Computed values

Task: estimate the RPBE//rev-vdW-DF2 result for the reaction Zr(MeCp)* + H* → Zr* + MeCpH* on Si-terminated ZrSi2(021) (axes c < a < b) (MeCpH: 1-methylcyclopentadiene) (remark: the path's real top is probably higher; only an estimate, as no saddle converged).
Answer: activation barrier from the separately adsorbed reactants 2.50 eV

Q: What does r2SCAN+rVV10//rev-vdW-DF2 give for CH3CHCH2* → CH2CHCH2* + H* on Al/Cu-terminated θ-CuAl2(101) (remark: the same calculation in rev-vdW-DF2 missed its lab check)?
A: The activation barrier from the adsorbed reactant is 0.60 eV and the energy of the transition state relative to the gas-phase reactant is 0.12 eV.

Task: estimate the HSE06 on r2SCAN geometries result for an O atom (bonded to 3 In; 2.91 Å from the defect) at an O vacancy (charge +2; the missing O was bonded to 4 In; nearest metals In at 2.1 Å, In at 2.2 Å, In at 2.5 Å, In at 2.6 Å and Zn at 3.4 Å) in amorphous oxide with a metal composition of In:Ga:Zn = 10:1:1 (remark: such values missed their lab check; a learned potential made the glass).
Answer: quadrupole coupling C_Q of ¹⁷O 3.50 MHz

Q: What does DFT-r2SCAN give for the carbon-tin pair (C(O)–Sn(Hf)) in monoclinic HfO2 (in its lowest form at each charge) (remark: not checked against measurements)?
A: The lowest principal value of the elastic dipole (positive if it expands the crystal) (charge +2, Fermi level at the valence band top) is -2.3 eV, the middle principal value of the elastic dipole (positive if it expands the crystal) (charge +2, Fermi level at the valence band top) is 15.1 eV and the highest principal value of the elastic dipole (positive if it expands the crystal) (charge +2, Fermi level at the valence band top) is 23.7 eV.

Q: What does harmonic transition-state theory on RPBE//rev-vdW-DF2 give for the reaction Al(CH3)3* → Al(CH3)2* + CH3* on Rh(211) precovered with 7.5 CH3 per nm² (1.07 nm² cell) (remark: the layer rearranges into a higher form than its reference, and a lower one may exist; may be too fast, as any rise to the separated fragments isn't counted)?
A: The log10 of the reaction probability per collision from the gas (300 °C, if the layer doesn't block it) is -33.3.

Q: What does transition-state theory on PBEsol with r2SCAN+rVV10's prefactor give for one adsorbed Al atom on a (110)-oriented W substrate compressed by 1.5% along both in-plane directions (remark: not checked against measurements)?
A: The rate per path of hopping in the easiest direction (25 °C) is 4200 s⁻¹, the rate per path of hopping in the easiest direction (100 °C) is 280000 s⁻¹, the rate per path of hopping in the easiest direction (250 °C) is 3.4e+07 s⁻¹ and the rate per path of hopping in the easiest direction (400 °C) is 4.8e+08 s⁻¹.

Q: What does DFT-PBEsol give for zinc blende GaN with Be on 4.17% of the cation sites and Si on 4.17% of the cation sites (stress-free, one quasi-random Ga44Be2Si2N48 cell) (remark: not checked against measurements)?
A: The lattice constant a is 4.464 Å.

Q: What does DD-PBE0 on HSE06 geometries give for an yttrium dopant on a germanium site in alpha-quartz GeO2 (charge +1, spin 1, about C1 symmetry, nucleus: O with 1 Ge at 1.71 Å and 1 Y at 2.07 Å, 2.78 Å from the atom with the most spin) (remark: a lower, rearranged state exists; the ground state is unsure)?
A: The isotropic ¹⁷O hyperfine coupling a is -8.71 MHz, the axial ¹⁷O hyperfine coupling b (A∥ = a + 2b) is -2.42 MHz, the quadrupole coupling eQVzz/h of ¹⁷O is -5.89 MHz and the net spin on the atom (in its Voronoi cell) is 0.026 electrons.

Q: What does DFT-HSE06 give for the aluminum-oxygen pair (Al(Ga)–O(i)) in InGaZnO4 (P2/m) (with its cations ordered, net spin 1 μB at charge +1 and 0 μB at charge 0) (remark: such barriers missed their lab check, and real ones can be far lower)?
A: The classical capture barrier from the configuration-coordinate curves (electron capture at charge +1) is 0.09 eV.

Task: estimate the DFT-HSE06 result for C on Si's site next to a vacancy of O in α-quartz SiO2 (P3221) (net spin 0 μB at charge +2 and 1 μB at charge +1, in a metastable form at charge +2) (remark: one charge is never the lowest (negative U); one vibration describes it poorly; such values missed their lab check).
Answer: Huang Rhys factor (charge +2, from the geometry of charge +1) 59, effective phonon energy (charge +2, along the +2/+1 configuration coordinate) 35 meV, Huang Rhys factor (charge +1, from the geometry of charge +2) 51 and effective phonon energy (charge +1, along the +2/+1 configuration coordinate) 51 meV

Task: estimate the RPBE//r2SCAN+rVV10 result for the etch step (*Ge)(*GeH)2Ge(OH) + H2O(g) + H2O(g) → (*Ge)(*GeH)Ge(OH)2 + *GeH2 + H2O(g) (H2O breaking the Ge-Ge chain bond, with a second H2O as the proton's relay) on Ge(110), with one H on each top Ge atom (1.36 nm² cell) (remark: r2SCAN+rVV10 missed its lab check on barriers; a lower path may exist).
Answer: activation barrier (from the adsorbed state) 2.77 eV, transition-state energy (relative to the separated reactants) 2.42 eV and reverse barrier (from the adsorbed products) 0.96 eV

Task: estimate the DFT-r2SCAN result for Sb occupying Si sites at the coincidence-lattice interface of tetragonal WSi2(110) against Ta-terminated TaN(0001) (WC structure) (substituting on the most open Si site, one solute atom per 0.71 nm², matched at 4:9 surface cells, rotated by 0.2°, TaN strained by 3.1% and 2.3%) (remark: not checked against measurements; an idealized interface, with no sites tried inside the TaN).
Answer: segregation energy from a substitutional site in bulk WSi2 (negative if bound) -0.54 eV

Task: estimate the r2SCAN+rVV10 result for the etch step (*Si)(*SiH)2Si• + NF3(g) → (*Si)(*SiH)2SiF + NF2(g) (the dangling bond taking F from NF3) on Si(110) with a monolayer of H (one on each outermost Si atom) (1.25 nm² cell).
Answer: change in the cell's outward dipole (at the transition state, from the surface before the step) 0.01 e Å, Hirshfeld charge of the reacting Si atom (at the transition state) 0.05 e, Hirshfeld charge of the reacting N atom (at the transition state) 0.20 e, Hirshfeld charge of the reacting F atom (at the transition state) -0.12 e and change in the cell's outward dipole (after the step, with any gaseous product gone, from the surface before the step) -0.09 e Å

Q: What does r2SCAN+rVV10 give for S_O near the interface of monolayer MoS2 capped with amorphous HfO2 (1.4 Å into the amorphous HfO2 from interface 2, at a site bonded to 3 Hf) (remark: one site in one model; a metastable level in HSE06; the glass itself may hold the carrier; includes a wider rearrangement of the stack; not converged with the cell's size; an unsure charge correction; the same calculation in HSE06 missed its lab check)?
A: The transition level above valence band of monolayer MoS2 (+6/+5) is 0.13 eV.

Q: What does rev-vdW-DF2 give for HCOOH* dissociating to CHOH* + O* on Ru(0001) at 1.3 chd/nm² (1.59 nm² cell, chd: 1,3-cyclohexadiene) (remark: not checked against measurements; an adsorbed state may be short-lived; the search may have missed a lower arrangement of the layer)?
A: The reaction energy (each species adsorbed separately) is -0.66 eV.

Task: estimate the RPBE//rev-vdW-DF2 result for the reaction Ir(EtCp)(chd)* → Ir(chd)* + (EtCp)* on Ir(111) precovered with 3.7 NH per nm² (1.61 nm² cell, chd: 1,3-cyclohexadiene) (remark: the layer has a lower arrangement that the search missed; the search may have missed a lower arrangement of the layer; any barrier to entering the layer is left out; DFT didn't follow the whole path; the saddle is mainly another motion than the bond's breaking).
Answer: energy of the transition state relative to the gas-phase reactant 2.82 eV

Task: estimate the ωB97M-V//ωB97X-D3(BJ) result for the gas-phase dissociative electron attachment e⁻ + Co(NH2)(iPr-amd) → Co(NH2)⁻ + iPr-amd (iPr-amd: N,N'-diisopropylacetamidinato) (remark: not checked against measurements).
Answer: thermochemical threshold energy at 0 K 3.08 eV

Task: estimate the r2SCAN + Kubo-Greenwood on PBEsol geometries result for random substitution of aluminum by titanium in IrAl (Pm-3m) (6.1 per 100 lattice sites, or 12% of the Al sites, atoms at rest, averaged over directions) (remark: over 15% unsure, as the sampled cells differ; spin-orbit coupling, which is left out, would probably raise it; a cell changed shape, which a film might not allow).
Answer: residual resistivity 76.4 μΩ cm and residual resistivity per defect concentration 12 μΩ cm per % of sites

Q: What does DFT-HSE06 give for a sulfur interstitial defect in rhombohedral LaAlO3 (R-3c) (in the lowest form on its migration path) (remark: rough, as the host's stress is far from linear; a rival form or path lies close; not checked against measurements)?
A: The relaxation volume (charge +2, Fermi level at the valence band top) is 21.9 Å³ and the relaxation volume (charge +2, Fermi level at the conduction band bottom) is 19.0 Å³.

Task: estimate the DFT-PBEsol result for N dopant at the fcc-Cu Σ7(111) twist GB (one solute atom per 1.16 nm²) (remark: the same calculation in r2SCAN missed its lab check).
Answer: segregation energy from an interstitial site in bulk Cu (negative if bound) (most stable site) -0.67 eV

Q: What does rev-vdW-DF2 give for BH3 adsorbed on the Mo(321) surface precovered with 16.2 × 10^14 B atoms/cm² (1.11 nm² cell) (remark: the search may have missed a lower arrangement of the layer)?
A: The net Bader charge on the adsorbate is -0.32 e, the work function change on adsorption is 0.08 eV and the highest harmonic wavenumber of the adsorbate is 2495 cm-1.

Q: What does HSE06 on r2SCAN geometries give for an O atom (bonded to 2 In and 2 Zn; 3.62 Å from the defect) at an O vacancy holding one H (charge -1; as H on metal; the missing O was bonded to 3 In and 2 Zn; nearest metals In at 1.8 Å, Zn at 2.1 Å, In at 2.3 Å, In at 2.8 Å and Zn at 2.9 Å) in amorphous In-Zn mixed oxide with a molar In-to-Zn ratio of 1:2 (remark: such values missed their lab check; a learned potential made the glass; it may ionize in a larger cell; metals trap two of the electrons, and in HSE06 such forms are almost never as stable as charge +1)?
A: The quadrupole coupling C_Q of ¹⁷O is 1.45 MHz.

Task: estimate the r2SCAN molecular dynamics result for the recoil ejection of NH3 from the surface of reconstructed amorphous Si3N4 with NH2 and NH, plus 3.4 HCl per nm² (kick along the outward normal to the group NH3 as a whole, which has 1 N-Si bond to the surface and whose N lies 2.00 Å below the highest atom, 1.16 nm² cell at 0 K, one trajectory after a recoil of 4.206 eV) (remark: may be off, as the trajectory didn't conserve energy well; a learned potential made the glass).
Answer: gain in potential energy (at 125.02 fs) 3.15 eV

Task: estimate the r2SCAN+rVV10 result for a C atom (bonded to 3 H and C; one of 8 alike) of intact adsorbed Ti(OiPr)4 on MgO(100) (clean surface) (coverage 0.57 per nm²).
Answer: bond length C-H 1.09 Å, bond length C-C 1.52 Å and height above the adsorbate-free surface's top heavy atom 4.0 Å

Task: estimate the DFT-HSE06 result for a silver dopant on a zinc site in B4 ZnO (in its lowest form at each charge) (remark: not checked against measurements).
Answer: lowest principal value of the elastic dipole (positive if it expands the crystal) (charge -1, Fermi level at the valence band top) 6.5 eV, middle principal value of the elastic dipole (positive if it expands the crystal) (charge -1, Fermi level at the valence band top) 6.5 eV and highest principal value of the elastic dipole (positive if it expands the crystal) (charge -1, Fermi level at the valence band top) 7.4 eV

Task: estimate the HSE06 on r2SCAN+rVV10 geometries result for O-deficient orthorhombic Pca2_1 HfO2 with uncompensated vacancies on 1.56% of the O sites ((001) film at 0% biaxial strain, Hf32O63 cell, uniform polarization reversal through the tetragonal structure) (remark: not checked against measurements).
Answer: switching barrier 80.1 meV per formula unit

Q: What does transition-state theory on rev-vdW-DF2//r2SCAN+rVV10 give for the reaction NH3 → NH2* + H* (dissociative adsorption) on clean Pd(111) (1.05 nm² cell) (remark: r2SCAN+rVV10 missed its lab check on barriers; its electronic state is in doubt)?
A: The log10 of the rate constant of crossing the barrier in s⁻¹ (from the adsorbed state, 400 °C) is 3.4.

Q: What does r2SCAN+rVV10 give for the etch step H(g) → H (on its neighbour Si), with the surface's Ge-Si parted (the first reaction of H• near the Ge-Si back bond of (*Si)2(*SiH)GeH) on Si0.5Ge0.5(100)-(2×1), with one H on each dimer atom (near the site: one Si atom starts bonded to Si at 2.35, Ge at 2.38, Ge at 2.40, Ge at 2.41 Å, 1.22 nm² cell) (remark: this method missed its lab check on barriers; another bond may react more easily; no saddle was found; one random arrangement of the alloy; semilocal DFT tends to lower or remove radicals' barriers)?
A: The activation barrier (from the start of the path) is 0.00 eV.

Q: What does LAK on r2SCAN geometries give for a Ga atom (bonded to 4 O at 1.82 to 1.91 Å) (the higher in coupling of 2 such) in amorphous Ga-Zn mixed oxide with a molar Ga-to-Zn ratio of 2:1 (defect-free, quenched sample 8) (remark: such values missed their lab check; a learned potential made the glass)?
A: The quadrupole coupling C_Q of ⁷¹Ga is 18.7 MHz.

Task: estimate the r2SCAN+rVV10 result for a surface O atom (bonded to 2 Zr, and to Hf of the adsorbate; 0.7 Å below the adsorbate-free surface's top heavy atom; one of 2 alike) beside the adsorbed product of the step O-H* + Hf(NMe2)4 → O-Hf(NMe2)3* + HNMe2 on hydroxyl-covered monoclinic ZrO2(001) with a bridging OH density of 7.5 × 10¹⁴ cm⁻² (coverage 0.93 per nm²) (remark: the product may have lower forms).
Answer: shortest bond length O-Zr 2.05 Å, longest bond length O-Zr 2.17 Å and bond length O-Hf (to the adsorbate) 2.14 Å

Task: estimate the PBEsol ΔSCF on r2SCAN+rVV10 geometries result for an O atom (in CH2O; bonded to H and C, and to Ta of the surface) of reacted HCOOH (split into CH2O (on Ta) and O (on Ta)) on bare θ-TaN(0001), ending in Ta (coverage 1.12 per nm²) (remark: not checked against measurements; the surface is metastable, as it has a lower form; other products may be lower).
Answer: core-level O 1s binding-energy shift (relative to O bonded to H and C in gaseous HCOOH, after adding the adsorbate-free surface's work function) -2.83 eV

Task: estimate the PBEsol on r2SCAN geometries result for vacancy-mediated antimony diffusion in TiN (Fm-3m) (on N's site, paired with a vacancy of N) (remark: not checked against measurements; activation energies built on it missed their lab check).
Answer: migration barrier (in all three dimensions) 3.08 eV and top of the highest hop in which the guest moves (above the lowest guest-vacancy pair) 2.14 eV